r²SCAN predicts that Sr3P4O13 in P-1 has a 45 component of the elastic stiffness tensor in Voigt notation of 6.0 GPa, a 46 component of the elastic stiffness tensor in Voigt notation of -3.5 GPa and a 56 component of the elastic stiffness tensor in Voigt notation of 2.2 GPa. r2SCAN+U gives CoPb2PoO6 in P-1, No. 2 an E above hull of 141 meV atom⁻¹, a calculated density of 9.45 g cm⁻³ and an E_form (SOC) of -0.966 eV/atom. r2SCAN+rVV10 gives Ba2ZnSnS5 in Cmc21 a distance between the nearest zinc and sulfur atoms of 2.25 Å, a distance between the nearest tin and sulfur atoms of 2.47 Å and a distance between the nearest barium and sulfur atoms of 3.06 Å. r²SCAN gives the Ti-Cu-Au compound TiCu3Au4 in Pmma, No. 51 a formation enthalpy of -0.16 eV/atom. r²SCAN gives the Lu-Pd-Sn compound LuPdSn in P-62m, No. 189 a Fermi-level density of states g(EF) in the presence of SOC of 0.38 per eV per atom. r2SCAN+rVV10 gives MoWSeS3 in P3m1, No. 156 a centre of gravity of the occupied S 3p states with respect to the top of the valence band of -4.19 eV. r2SCAN+U predicts that magnesium aluminum vanadium oxide (MgAlVO4) in Imma, No. 74 has an E(VB) − E(VB−1) in the spin channel of the valence-band maximum of 0.00 eV. r²SCAN predicts that ruthenium aluminum germanide (Ru5Al6Ge) in Immm, No. 71 has a density of states at the Fermi energy of 0.19 per eV per atom.